Q: What does PW6B95-D3(BJ)//ωB97X-D3(BJ) give for an intermediate in the gas-phase protonolysis reaction RhF₆ + HCl → RhClF₅ + HF (quartet, whose only reacting bonds are the old Rh-F and the new H-F) (remark: not checked against measurements)?
A: The enthalpy at 298 K relative to the separated reactants is -69.7 kJ/mol.

Task: estimate the ωB97M-V//ωB97X-D3(BJ) result for the association complex formed by TaH₃I₂ and BH₃ in the gas phase before they exchange ligands to yield TaH₄I and BH₂I (singlet) (remark: not checked against measurements).
Answer: enthalpy at 298 K relative to the separated reactants -199.1 kJ/mol

Task: estimate the PBE0-D3(BJ)//ωB97X-D3(BJ) result for the reactant complex of the gas-phase abstraction Ru(CH3)Cp(CO)2 + Cl → Ru(CH2)Cp(CO)2 + HCl (doublet) (remark: not checked against measurements).
Answer: enthalpy at 298 K relative to the separated reactants -83.4 kJ/mol

Q: What does PW6B95-D3(BJ)//ωB97X-D3(BJ) give for the reactant complex of the gas-phase ligand exchange WO2Cl2 + Al(N(CH3)2)3 → WO2(N(CH3)2)Cl + Al(N(CH3)2)2Cl (singlet) (remark: not checked against measurements)?
A: The enthalpy at 298 K relative to the separated reactants is -164.1 kJ/mol.

Q: What does r2SCAN-D4//ωB97X-D3(BJ) give for the pre-reaction complex of the gas-phase protolysis Al(CH₃)₃ + PH₃ → Al(CH₃)₂(PH₂) + CH₄ (singlet) (remark: not checked against measurements)?
A: The enthalpy at 298 K relative to the separated reactants is -45.3 kJ/mol.

Task: estimate the ωB97M-V//ωB97X-D3(BJ) result for the product complex of the gas-phase ligand exchange HfH3Cl + SiH4 → HfH4 + SiH3Cl (singlet) (remark: not checked against measurements).
Answer: enthalpy at 298 K relative to the separated reactants 98.8 kJ/mol

Q: What does ωB97M-V//ωB97X-D3(BJ) give for the reactant complex of the gas-phase ligand exchange RuF5 + SiCl4 → RuClF4 + SiCl3F (quartet) (remark: not checked against measurements)?
A: The enthalpy at 298 K relative to the separated reactants is -66.0 kJ/mol.

Task: estimate the ωB97M-V//ωB97X-D3(BJ) result for an oxidative-addition intermediate in the homogeneous gas reaction between RhCl(PF₃) and GeH₄ that produces RhH(GeH₃)Cl(PF₃) (triplet, with both the old and the new bonds) (remark: not checked against measurements).
Answer: enthalpy at 298 K relative to the separated reactants -53.7 kJ/mol

Task: estimate the ωB97M-V//ωB97X-D3(BJ) result for the reactant complex of the gas-phase oxidative addition Rh(acac) + HF → RhH(acac)F (triplet; acac: acetylacetonate) (remark: not checked against measurements; a ground state's spin is unsure).
Answer: enthalpy at 298 K relative to the separated reactants -48.1 kJ/mol

Task: estimate the r2SCAN-D4//ωB97X-D3(BJ) result for the reactant complex of the gas-phase ligand exchange Ti(N(CH3)2)2Cl2 + AlH3 → TiH(N(CH3)2)2Cl + AlH2Cl (singlet) (remark: not checked against measurements).
Answer: enthalpy at 298 K relative to the separated reactants -131.8 kJ/mol

Task: estimate the r2SCAN-D4//ωB97X-D3(BJ) result for the reactant complex of the gas-phase protolysis Pt(CH3)2CpCl + HCl → Pt(CH3)CpCl2 + CH4 (singlet) (remark: not checked against measurements).
Answer: enthalpy at 298 K relative to the separated reactants -34.3 kJ/mol

Q: What does PW6B95-D3(BJ)//ωB97X-D3(BJ) give for the product-side complex on the gas-phase ligand-exchange pathway from TaH(CH₃)₃Cl + AlH₃ to TaH₂(CH₃)₃ + AlH₂Cl (singlet) (remark: not checked against measurements)?
A: The enthalpy at 298 K relative to the separated reactants is -180.2 kJ/mol.

Task: estimate the PBE0-D3(BJ)//ωB97X-D3(BJ) result for an oxidative-addition intermediate in the homogeneous gas reaction between Mo(CO)₅ and GeH₄ that produces MoH(GeH₃)(CO)₅ (singlet, with both the old and the new bonds) (remark: not checked against measurements).
Answer: enthalpy at 298 K relative to the separated reactants -78.4 kJ/mol

Q: What does PW6B95-D3(BJ)//ωB97X-D3(BJ) give for the reactant complex of the gas-phase protolysis Zr(OH)2Cl2 + H2O → Zr(OH)3Cl + HCl (singlet) (remark: not checked against measurements)?
A: The enthalpy at 298 K relative to the separated reactants is -56.1 kJ/mol.

Task: estimate the r2SCAN-D4//ωB97X-D3(BJ) result for the reactant complex of the gas-phase insertion TaH3Cp2 + SiHCl → TaH2(SiH2Cl)Cp2 (singlet) (remark: not checked against measurements).
Answer: enthalpy at 298 K relative to the separated reactants -108.2 kJ/mol

Task: estimate the PBE0-D3(BJ)//ωB97X-D3(BJ) result for the reactant complex of the gas-phase protolysis Rh(NH2)F5 + NH3 → Rh(NH2)2F4 + HF (doublet) (remark: not checked against measurements; spin-contaminated).
Answer: enthalpy at 298 K relative to the separated reactants -117.3 kJ/mol

Q: What does PW6B95-D3(BJ)//ωB97X-D3(BJ) give for the reactant complex of the gas-phase protolysis Cu(acac)2 + CH3CH(CH3)OH → Cu(CH3CH(CH3)O)(acac) + Hacac (doublet; Hacac: acetylacetone (enol), acac: acetylacetonate) (remark: not checked against measurements)?
A: The enthalpy at 298 K relative to the separated reactants is -35.5 kJ/mol.

Task: estimate the PBE0-D3(BJ)//ωB97X-D3(BJ) result for the product-side complex on the gas-phase ligand-exchange pathway from ReF₆ + Al(CH₃)₂Cl to ReClF₅ + Al(CH₃)₂F (doublet) (remark: not checked against measurements; strong spin-orbit coupling is left out).
Answer: enthalpy at 298 K relative to the separated reactants -62.1 kJ/mol

Q: What does PW6B95-D3(BJ)//ωB97X-D3(BJ) give for the product complex (PC) for PtF₆ + CH₃CH₂OH → Pt(CH₃CH₂O)F₅ + HF (protolysis, gas phase) (triplet) (remark: not checked against measurements; strong spin-orbit coupling is left out)?
A: The enthalpy at 298 K relative to the separated reactants is -188.5 kJ/mol.

Task: estimate the r2SCAN-D4//ωB97X-D3(BJ) result for the product-side complex on the gas-phase ligand-exchange pathway from TaI₅ + GeH₄ to TaHI₄ + GeH₃I (singlet) (remark: not checked against measurements).
Answer: enthalpy at 298 K relative to the separated reactants 14.8 kJ/mol

Task: estimate the PBE0-D3(BJ)//ωB97X-D3(BJ) result for the pre-reaction complex of the gas-phase protolysis VCl₄ + N₂H₄ → V(NH₂NH)Cl₃ + HCl (doublet) (remark: not checked against measurements).
Answer: enthalpy at 298 K relative to the separated reactants -84.5 kJ/mol

Task: estimate the ωB97M-V//ωB97X-D3(BJ) result for the product complex of the gas-phase protolysis Co(EtCp)2 + HI → Co(EtCp)I + EtCpH (doublet; EtCpH: 1-ethylcyclopentadiene) (remark: not checked against measurements).
Answer: enthalpy at 298 K relative to the separated reactants -53.3 kJ/mol

Q: What does ωB97M-V//ωB97X-D3(BJ) give for the product complex of the gas-phase ligand exchange Ta((CH3)3CN)(N(CH3)2)3 + SiH2I2 → Ta((CH3)3CN)(N(CH3)2)2I + SiH2IN(CH3)2 (singlet) (remark: not checked against measurements)?
A: The enthalpy at 298 K relative to the separated reactants is -155.4 kJ/mol.

Task: estimate the PBE0-D3(BJ)//ωB97X-D3(BJ) result for the pre-reactive complex of the gas-phase protonolysis reaction Zr(N(CH₃)₂)4 + N₂H₄ -> Zr(N(CH₃)₂)3(NH₂NH) + HN(CH₃)₂ (singlet) (remark: not checked against measurements).
Answer: enthalpy at 298 K relative to the separated reactants -50.1 kJ/mol